Calculations on an O atom (bonded to 3 In and 1 Ga; 3.11 Å from the defect) at an O vacancy holding one H (charge +1; as H on metal; the missing O was bonded to 2 In and 1 Ga; nearest metals In at 2.0 Å, Ga at 2.0 Å, In at 2.1 Å, Ga at 3.0 Å and In at 3.5 Å) in low-density a-InGaZnO4 model with ρ = 5.24 g·cm⁻³ with r2SCAN meta-GGA (remark: not checked against measurements; a learned potential made the glass; without the cell's charged background, about 0.2 eV higher per unit of positive charge; with the core hole its sign may differ) yield an O 1s binding energy shift without final-state effects, relative to the O average in the defect-free film of 0.33 eV and an initial-state O 1s core-level shift (CLS) from the same atom's binding energy in the pristine structure of 0.02 eV.